Simulation summary

Within DFT-PBEsol, randomly placed Ni vacancies in Ni2Al3 (P-3m1) (6.0 per 100 lattice sites, or 15% of the Ni sites) is found to have a shortest Ni–Ni distance of 2.64 angstrom, a minimum interatomic distance r_min for Ni-Al pairs of 2.36 angstrom and a shortest Al–Al distance of 2.64 angstrom.
Randomly placed Ni vacancies in NiAl (No. 221) (c = 11.8/100 per lattice site, or 24% relative to Ni sites only) was studied in DFT-PBEsol, where its shortest Ni–Ni distance equals 2.70 angstrom, its minimum interatomic distance r_min for Ni-Al pairs equals 2.38 angstrom and its shortest Al–Al distance equals 2.67 angstrom.
Randomly placed Si atoms on Ni sites in NiSi2 (Fm-3m) (5.8 per 100 lattice sites, or 17% of the Ni sites) was studied in DFT-PBEsol (remark: a cell changed shape, which a film might not allow), where its shortest Ni–Ni distance equals 3.69 angstrom, its minimum interatomic distance r_min for Ni-Si pairs equals 2.28 angstrom and its shortest Si–Si distance equals 2.39 angstrom.